Computed values

Calculations on an O vacancy near the interface of amorphous Al2O3 on monolayer MoS2 (3.8 Å inside amorphous Al2O3 from interface 2, site coordinated by 3 Al, Fermi level at the valence band maximum of single-layer MoS2, relative to O2 molecules) with HSE06+D3(BJ) (remark: one site in one model; not checked against measurements) yield a defect formation energy in charge state 0 of 6.64 eV.
Calculations on Ni in solid solution in W (space group Pm-3n) with DFT-r2SCAN (remark: this method missed its lab check on differences between solutes) yield an equilibrium vacancy-mechanism diffusion activation energy Q, measured from its lowest-energy site of 6.68 eV.
With PBEsol ΔSCF on r2SCAN+rVV10 geometries, we obtain for an F atom (bonded to 2 Zr of the surface) of the adsorbed product of the step WF5* → WF4* + F* (earlier: WF6 dissociates at its bond to F) on bare monoclinic ZrO2(-111) (coverage 0.75 per nm²) (remark: not checked against measurements; the product may have lower forms) a F 1s XPS chemical shift referenced to the F atom bonded to W in the free WF6 molecule of -3.30 eV.
With RPBE//rev-vdW-DF2, we obtain for the decomposition of WCl5* to WCl4* + Cl* over silicon-terminated tetragonal WSi2(112) with preadsorbed iodine (5.6 atoms/nm²) (1.24 nm² surface supercell) (remark: the layer has a lower arrangement that the search missed; the surface itself rearranges; the layer rearranges into a higher form than its reference, and a lower one may exist; may include a further rebuilding of the surface; any barrier to entering the layer is left out; the top lies below the separated reactants or products) an apparent activation energy relative to the gas-phase reactant of 1.22 eV.
Calculations on the reaction Ru(CH3)Cp(CO)2* → RuCp(CO)2* + CH3* on Ru(0001) precovered with 7.5 CO per nm² (1.59 nm² surface supercell) with RPBE//rev-vdW-DF2 yield an apparent activation energy relative to the gas-phase reactant of 1.87 eV and a change in transition-state energy from the clean surface, with both energies relative to the gas of 1.86 eV.
Calculations on one Ar atom on free-standing monolayer h-BN with a 16-atom hole (four rings, fused as in pyrene) whose 10 rim atoms each carry one H (the relaxed defect's two sides differ, and one is called the upper) with r2SCAN+rVV10 (remark: r2SCAN+rVV10 missed its lab check on the few such cases measured) yield an adsorption energy (in its physisorption well on the way in from above, negative if bound) of -0.123 eV.
Calculations on the Ba–Nb complex (Ba_Hf–Nb_Hf) in monoclinic HfO2 (charge -2, spin 1/2, about C1 symmetry, nucleus: O with 1 Nb at 2.06 Å and 2 Hf at 2.07 to 2.13 Å, 2.06 Å from the atom with the most spin) with r2SCAN on HSE06 geometries yield a CQ(¹⁷O) of 1.84 MHz and a Voronoi spin population of the atom of 0.034 electrons.
With DFT-HSE06, we obtain for substitutional Ge on the Si site (Ge_Si) in α-Si3N4 (space group P31c) (6c site, 4-fold coordinated by nitrogen, average site–N distance 1.74 Å) (remark: a charge may not be stable; the carriers may be the host's own; the host's gap may be too narrow) an E(4-/2-) - E_VBM of 5.93 eV and an E_CBM - E(4-/2-) of 0.20 eV.
With rev-vdW-DF2, we obtain for an ordered monolayer of the carboxylic acid C13H23F3O2 (R-COOH → RCOO* + ½ H2, R = 12,12,12-trifluorododecyl) on pristine (110) facet of Ta (molecular coverage 3.72 nm⁻², 2 per periodic cell) (remark: not checked against measurements; a carboxylate has bent over, and binds through its carbon too) an average reaction energy per adsorbate (uncoated surface and gas as reference, negative = favourable) of -4.48 eV and an areal reaction energy ΔE/A (uncoated surface and gas as reference, ΔE < 0 favorable) of -16.7 eV/nm².
With DD-PBE0 on HSE06 geometries, we obtain for the Ca–Li complex (Ca_Ga–Li_Ga) in wurtzite GaN (space group P63mc) (charge -2, spin 1/2, about Cs symmetry, nucleus: N with 4 Ga at 1.93 to 1.97 Å, 2.91 Å from the atom with the most spin, mean of 2 alike) a ¹⁴N Fermi contact hyperfine constant of 3.11 MHz, a ¹⁴N anisotropic hyperfine constant b (A∥ = a + 2b) of 1.88 MHz, a ¹⁴N nuclear quadrupole coupling constant of 0.25 MHz and a Voronoi spin population of the atom of 0.032 electrons.
Calculations on a Zn atom (bonded to 4 O; 2.45 Å from the defect) at interstitial H (charge -1; as a hydroxyl; nearest metals Zn at 2.4 Å, Zn at 2.5 Å, Ga at 2.5 Å, In at 2.8 Å and Ga at 3.0 Å) in amorphous In-Ga-Zn oxide (In:Ga:Zn = 2:1:3) with LAK on r2SCAN geometries (remark: such values missed their lab check; a learned potential made the glass; metals trap two of the electrons, and in HSE06 such forms are almost never as stable as charge +1; includes a lasting rearrangement of the glass) yield a nuclear quadrupole coupling constant C_Q of ⁶⁷Zn of 37.2 MHz.
With PW6B95-D3(BJ)//ωB97X-D3(BJ), we obtain for the reaction of MoO2Cl2 with HBr to form MoO2BrCl and HCl in the gas phase (remark: the same calculation in ωB97M-V missed its lab check on activation energies) an activation enthalpy ΔH‡ at 298 K for the singlet pathway from isolated reactants of 48.8 kJ mol⁻¹.
Calculations on the aqueous oxidation of the Si-Si bond of Si(OH)3-SiH2CH3 (a cluster model of carbon-doped silicon) by HO2⁻ (multistep oxidation in 1 M etchant with 3 extra explicit solvent waters) with LC-ωPBE-D3(BJ)/SMD//B3LYP-D4 (remark: this method missed its lab check) yield a Gibbs free energy barrier at 25 °C (largest rise from the reactants or any preceding minimum) of 63.5 kJ mol⁻¹ and a log10(k_Eyring/s⁻¹) per bond at 25 °C with 1 mol/L etchant of 1.7.
Calculations on the Si–Sn complex (Si_As–Sn_Ga) in ZB GaAs (trigonal C_3v center, charge q = 0) with HSE06 at r2SCAN's lattice yield a ⟨d(Si–Ga)⟩ (defect Si, 3 neighbors, 64-site cell, 1 k-point) of 2.378 Å.
Calculations on diffusion of the pair of substitutional Al and a vacancy on Ni sites along the (110) twin boundary in MnP-type NiSi with RPBE (remark: not checked against measurements; a path might leave an antisite behind) yield a migration activation energy Ea,m parallel to [001] of 1.88 eV, a migration activation energy Ea,m parallel to [1-10] of 1.88 eV, a migration barrier along the easiest direction, referenced to bulk of -0.07 eV and a migration barrier in the easiest direction minus the bulk's, plus the segregation energy of -1.00 eV.
Calculations on the wet chemical oxidation of the Ga-As bond in GaAs (cluster model Ga(OH)2(H2O)-AsH2) by aqueous H2O2 (1 M etchant plus 6 more explicit water molecules, one-step oxidation channel, not the lowest channel identified) with PBE0-D3(BJ)/SMD//B3LYP-D4 (remark: this method missed its lab check; a closed shell was kept, though an open one is lower; the metal has fewer neighbors than in many solids, so may react far more easily than its film; the metal may hold too few waters; ωB97M-V's barriers on metals are below measured ones) yield a Gibbs free energy barrier at 25 °C (largest rise from the reactants or any preceding minimum) of 110.7 kJ mol⁻¹.
Calculations on a Hg substitutional (Hg_C) in diamond (C) (charge -1, spin 1/2, about C3v symmetry, nucleus: C with 3 C at 1.48 to 1.51 Å and 1 Hg at 1.92 Å, 3.12 Å from the atom with the most spin, mean of 3 alike) with DD-PBE0 on HSE06 geometries yield an A_iso(¹³C) of 2.50 MHz, an axial component b of the carbon-13 hyperfine tensor (A∥ = a + 2b) of 6.02 MHz and a Voronoi spin population of the atom of 0.046 electrons.
With HSE06 on r2SCAN geometries, we obtain for a Zn atom (bonded to 4 O at 1.92 to 2.03 Å) (the 3rd highest in coupling of 3 such) in a-In-Zn-O (cation ratio In:Zn = 1:1) (defect-free quenched configuration #7) (remark: such values missed their lab check; a learned potential made the glass) a nuclear quadrupole coupling constant C_Q of ⁶⁷Zn of -22.1 MHz.
With r2SCAN ΔSCF on r2SCAN+rVV10 geometries, we obtain for a Br atom (bonded to 2 Zn of the surface; accepting an H bond from O) of reacted HBr (split into Br (on Zn) and H (on O)) on fluorinated wurtzite ZnO(10-10), with 11.9 F per nm² (coverage 0.75 per nm²) (remark: not checked against measurements; the surface is metastable, as it has a lower form; other products may be lower) a Br 3d5/2 XPS chemical shift referenced to the Br atom bonded to H in the free HBr molecule of -1.96 eV, an initial-state component of the Br 3d5/2 binding energy shift with respect to Br bound to H in gaseous HBr of 0.38 eV and a final-state effect on the Br 3d5/2 core-electron binding energy shift from Br bonded to H in gaseous HBr of -2.34 eV.
With ωB97M-V/SMD//B3LYP-D4, we obtain for the second transition state in the aqueous cleavage of the Ti-O bond of Ti(OH)3-OTi(OH)3 (a cluster model of TiO2) by NH2OH (by its O) (3 further explicit waters, etchant at 1 mol/L, a path on which the metal first binds the new group; at this point: Ti-O breaks) a bond order (Wiberg) of the Ti–O linkage to the departing fragment of 0.07, an IAO partial charge of the central Ti of 1.37 e and a charge of the departing O atom in the intrinsic atomic orbital basis of -0.73 e.
With DFT-r2SCAN, we obtain for a Ga atom (bonded to 5 O; 2.95 Å from the defect) at an O vacancy with one H 2.9 Å away (charge -1; as H on metal; the missing O was bonded to 3 Ga; the metals nearest to the vacant site are Ga at 1.5 Å, Ga at 1.6 Å, Ga at 2.1 Å, Ga at 3.1 Å and Ga at 3.5 Å) in amorphous Ga-Zn oxide (Ga:Zn = 5:1) (remark: not checked against measurements; a learned potential made the glass; metals trap two of the electrons; without the cell's charged background, about 0.2 eV higher per unit of positive charge; with the core hole its sign may differ) an initial-state Ga 1s core-level shift (CLS) from the mean Ga binding energy in the defect-free film of -0.14 eV and an initial-state contribution to the Ga 1s binding energy shift, referenced to the same atom with no defect present of -0.01 eV.
With DFT-PBEsol, we obtain for polar orthorhombic (Pca21) HfO2 with Y on 6.25% of the cation sites and Nb on 6.25% of the cation sites ((001) film at +2% biaxial strain, one quasi-random Hf28Y2Nb2O64 cell, uniform polarization reversal with the polar and spacer layers swapping roles) (remark: not checked against measurements) a transition-state energy for polarization switching, relative to the initial polar state of 11.3 meV per formula unit, an energy of the switched state referenced to the as-built state, dopants staying on the same sites of -1.5 meV per formula unit and a Psp (half the switching charge along c) of 46.1 μC/cm2.
With rev-vdW-DF2, we obtain for a layer of adsorbed CH3CH(CH2)CH3 on the Al/Cu-terminated (101) facet of θ-CuAl2 (1.41 nm² surface supercell) a surface work function at 2.8 adsorbates/nm² of 4.08 eV, a mean Bader charge per adsorbate at 2.8 per nm² of -0.69 e, a surface work function at 3.6 adsorbates/nm² of 4.01 eV, a mean Bader charge per adsorbate at 3.6 per nm² of -0.68 e, a surface work function at 4.3 adsorbates/nm² of 3.96 eV and a mean Bader charge per adsorbate at 4.3 per nm² of -0.68 e.
With LAK on r2SCAN geometries, we obtain for a Ga atom (bonded to 5 O; 3.39 Å from the defect) at an O vacancy (charge +2; the missing O was bonded to 2 Ga and 1 Zn; nearest metals Ga at 2.1 Å, Ga at 2.4 Å, Ga at 2.8 Å, Ga at 3.0 Å and Zn at 3.2 Å) in amorphous In-Ga-Zn oxide (In:Ga:Zn = 1:4:1) (remark: such values missed their lab check; a learned potential made the glass) a ⁷¹Ga C_Q of -9.3 MHz.